Computed values

PET-OMat-S (machine-learned potential) predicts that CuAu-ordered GaAlAs2 (P-4m2) (-1% biaxial strain in the (001) plane) has an atomic volume of 23.4 Å³ per atom.
GFN1-xTB (tight binding) gives PbSi7C8 (#156) (uniaxial [0001] strain of -3%, laterally clamped) a calculated lowest direct band-gap energy E_dir of 2.408 eV.
DFT-PBEsol predicts that PbSn4Te5 (I4/mmm) (+1% uniaxial strain along [100]) has an atomic volume of 31.7 Å³ per atom.
PET-OMat-S (machine-learned potential) predicts that Ti3Zn5 (P4/mmm) has a G_VRH of 47.80 GPa, a Hill Young's modulus E_H of 123.3 GPa, a single-crystal elastic constant C11 of 132.0 GPa, a single-crystal elastic constant C12 of 80.43 GPa, a single-crystal elastic constant C13 of 81.80 GPa and a single-crystal elastic constant C33 of 129.5 GPa.
DFT-PBEsol gives HfZr2Nb2C2N3 (#44) (+2.4% [100] uniaxial strain) a D(E) averaged from about 0.2 eV below to about 0.2 eV above E_F of 0.329 states/eV per atom, a strain-induced change in total energy of 8.341 meV per atom and a uniaxial stress (+ tensile, − compressive) of 9.821 GPa.
DFT-HSE06 gives a sheet of HfSnSe2S2 (remark: doubtful) an ionization potential (IP) of 6.49 eV.
DFT-PBEsol gives AuAlTi2O6 (Pmm2) (at 10 GPa) (remark: doubtful) a CBM effective mass of 1.49 m_0.
BLYP predicts that YBi2 (Cmcm) (remark: doubtful) has a D(E) averaged from about 0.2 eV below to about 0.2 eV above E_F of 0.544 states/eV per atom.
PET-MAD-S 1.6 (machine-learned potential) predicts that Hf3NbN4 (#12) (C2/m-ordered, unlike-pair fraction 46%) has an energy difference ΔE with respect to the C2/m arrangement having 42% dissimilar-atom pairs of 0.798 meV per atom.
PET-OMat-S+D3(BJ) (machine-learned potential) gives ordered MoS1.25Se0.75 (#156) (-1.2% equibiaxial strain in (0001)) a strain-induced change in total energy of 4.066 meV per atom and an average in-plane normal stress (+ tensile, − compressive) of -3.021 GPa.
PBE+D3(BJ) predicts that Ta2SiS2 (#166) (-1% equibiaxial strain in (0001)) has a unit-cell edge length a of 3.468 Å, a cell parameter along the c axis of 25.88 Å, a theoretical density of 8.392 g cm⁻³, a mean nearest-neighbour (NN) spacing of 2.494 Å, a smallest first-neighbour distance of tantalum of 2.487 Å and a longest Ta–neighbour distance in the first coordination sphere of 2.503 Å.
DFT-PBEsol gives hexagonal LaBr3 (P63/m) (-1.2% biaxial strain in the (0001) plane) an ε_⊥ (normal to the (0001) plane) of 1.207 %.